DFT results

- rhombohedral CsRbO6Cl2 [R3m], tellurium at the chlorine position (Te_Cl) (site 2 of 2), 1 in 6: PBE+D3 total spin magnetic moment of the cell 1 μ_B, largest local spin magnetic moment μ_spin 0.244 μ_B
- In3Ga2AlP6 [Cm], Pb substituting for Ga (site 2 of 2), 1 in 6: PBEsol (remark: doubtful) total spin magnetic moment of the cell 0.233 μ_B, largest local spin magnetic moment μ_spin 0.021 μ_B
- ScInN2 [P4/mmm], C substituting for N (next to 2 In and 4 Sc), 1 in 16: PBE (remark: doubtful) total spin magnetic moment of the cell 0.115 μ_B, largest local spin magnetic moment μ_spin 0.035 μ_B
- orthorhombic Sn3Ge2SiN8 [Imm2], gallium at the germanium position (Ga_Ge), 1 in 4: PBEsol (remark: doubtful) total spin magnetic moment of the cell 0.331 μ_B, largest local spin magnetic moment μ_spin 0.068 μ_B
- InAlPAs [Pm], Ge substituting for As (site 2 of 3), 1 in 6: r2SCAN (remark: doubtful) total spin magnetic moment of the cell 0.407 μ_B, largest local spin magnetic moment μ_spin 0.074 μ_B
- tetragonal ZnCr2O4 (zinc chromite) [I4_1/amd], neutral interstitial oxygen (O_i), 28-atom cell: PBE total spin magnetic moment of the cell 0.001 μ_B, largest local spin magnetic moment μ_spin 2.750 μ_B
- Pb3GeSi3C5 [P3m1], neutral Pb vacancy (site 1 of 3), 36-atom cell: r2SCAN (remark: doubtful: the moment doesn't fit the electron count, so bands are partly filled on this k-mesh) total spin magnetic moment of the cell 2.75 μ_B, largest local spin magnetic moment μ_spin 0.471 μ_B
- monoclinic Fe2TeSO8F2 [C2], neutral interstitial oxygen (O_i), 28-atom cell: PBEsol total spin magnetic moment of the cell 0.000 μ_B, largest local spin magnetic moment μ_spin 3.696 μ_B
- Al5P4As [I-4], neutral Al-on-As antisite, 40-atom cell: PBE total spin magnetic moment of the cell 1.999 μ_B, largest local spin magnetic moment μ_spin 0.160 μ_B
- rhombohedral GaBAsSb [R3m], neutral antimony monovacancy (V_Sb), 28-atom cell: PBEsol (remark: doubtful) total spin magnetic moment of the cell 0.999 μ_B
- AlAs (aluminum arsenide), neutral aluminum monovacancy (V_Al), 32-atom cell: r2SCAN (remark: doubtful: the moment doesn't fit the electron count, so bands are partly filled on this k-mesh) total spin magnetic moment of the cell 1.889 μ_B, largest local spin magnetic moment μ_spin 0.151 μ_B
- cubic WN2 (tungsten dinitride) [Fd-3m], germanium at the nitrogen position (Ge_N), 1 in 16: PBEsol (remark: doubtful) total spin magnetic moment of the cell 0.210 μ_B, largest local spin magnetic moment μ_spin 0.038 μ_B
- monoclinic TaVO5 [P2_1/m], nitrogen at the oxygen position (N_O) (next to 1 V), 5% N: PBEsol total spin magnetic moment of the cell 1.001 μ_B, largest local spin magnetic moment μ_spin 0.231 μ_B
- tetragonal YSc2InN4 [I-4m2], neutral indium monovacancy (V_In), 32-atom cell: PBEsol (remark: doubtful) total spin magnetic moment of the cell 0.192 μ_B, largest local spin magnetic moment μ_spin 0.027 μ_B
- orthorhombic Li2SiO3 (lithium metasilicate) [Cmc2_1], neutral lithium monovacancy (V_Li), 48-atom cell: LDA total spin magnetic moment of the cell 1 μ_B, largest local spin magnetic moment μ_spin 0.138 μ_B
- trigonal GeSi5 [P-3m1], aluminum at the germanium position (Al_Ge), 1 in 8: PBE (remark: doubtful) total spin magnetic moment of the cell 0.333 μ_B, largest local spin magnetic moment μ_spin 0.022 μ_B